Calculated properties

- an isolated pair of neutral Sr and Os atoms, lowest electronic state found: scalar-relativistic r2SCAN highest occupied orbital eigenvalue ε_H at 0.35 Å -3.31 eV, highest occupied orbital eigenvalue ε_H at 0.4 Å -3.77 eV, highest occupied orbital eigenvalue ε_H at 0.45 Å -3.81 eV, highest occupied orbital eigenvalue ε_H at 0.5 Å -4.10 eV, highest occupied orbital eigenvalue ε_H at 0.6 Å -3.63 eV, highest occupied orbital eigenvalue ε_H at 0.7 Å -3.71 eV
- amorphous SiO2 with 4.1 Si-CH3 per nm², (dimethylamino)trimethylsilane adsorbed, 1.45 nm² cell: r2SCAN+rVV10 (remark: one patch of a glass that a learned potential made; the slab may have a lower form) change in the cell's dipole moment on adsorption (positive if its positive end points outward) -0.04 e Å, ZPE correction to the adsorption energy 0.03 eV, entropy change upon adsorption within the harmonic approximation, T = 250 °C, p = 1 bar -174 J/(mol K)
- dissociation of adsorbed BH₂Br into adsorbed BH₂ and Br on W(110): harmonic transition-state theory on optB88-vdW//rev-vdW-DF2 (remark: the same calculation in rev-vdW-DF2 missed its lab check on barriers) log10 of the forward rate coefficient in s⁻¹ at 200 °C 12.6, log10 of the forward rate coefficient in s⁻¹ at 300 °C 12.7, log10 of the forward rate coefficient in s⁻¹ at 400 °C 12.7, log10(k_rev/s⁻¹) at 300 °C, per site at unit coverages 4.0, log10 of the reaction probability per gas-surface collision at 300 °C 0.0
- pristine TiN(100), reaction [CH3O]* + Mo(NtBu)2(NMe2)2 → NMe2* + [CH3O]Mo(NtBu)2(NMe2) (Mo(NtBu)2(NMe2)2 = bis(tert-butylimido)bis(dimethylamido)molybdenum) at a full inhibitor layer of trimethoxy(propyl)silane (bound by Si(nPr)(OMe)3 → SiC5H13O2* + CH3O*; 1.7 per nm²), surface cell area 1.78 nm²: rev-vdW-DF2//r2SCAN+rVV10 (remark: not checked against measurements; a higher saddle may lie on the way; an unconfirmed saddle) E_TS relative to the separated reactants 1.41 eV
- tetragonal tungsten disilicide (WSi₂) (I4/mmm), C11b, shear along [11̄1] on (110) superimposed on a constant 8 GPa hydrostatic pressure, remaining stresses relaxed, stress and strain zeroed at the hydrostatic state: DFT-r2SCAN ΔV/V_0 at shear strain γ = 21% 2.4 %, ΔV/V_0 at shear strain γ = 24.5% 3.1 %, ΔV/V_0 at shear strain γ = 28% 3.9 %
- surface reaction CHCHO(ads) + O(ads) → CCHO(ads) + OH(ads) on Mo(321): optB88-vdW//rev-vdW-DF2 (remark: not checked against measurements) reaction energy relative to isolated adsorbed species, without coadsorbate interactions 0.18 eV
- gaseous ZrCl2Br, name: bromodichlorozirconium: B2GP-PLYP-D3(BJ)//ωB97X-D3(BJ) (remark: not checked against measurements) ionization energy (adiabatic) 7.75 eV, VEA 1.29 eV
- amorphous Al₂O₃ surface with OH at an areal density of 7.2 nm⁻², F atom (in F5Mo; bonded to Mo; one of 4 alike) of reacted MoF6 (split into F5MoO (with O from the slab, with no bond to the surface) and F (on Al)), 0.90 nm⁻² coverage: r2SCAN ΔSCF on r2SCAN+rVV10 geometries (remark: not checked against measurements; one small patch, and a learned potential made the glass; the surface is metastable, as it has a lower form; includes a rearrangement of the slab; other products may be lower) F 1s core-level shift with respect to Mo-bound F in gaseous MoF₆ -2.61 eV, F 1s CLS in the initial-state approximation, relative to F bonded to Mo in isolated MoF₆ molecules -1.82 eV, F 1s final-state shift (screening part only) vs. Mo-bonded F in MoF₆(g) -0.79 eV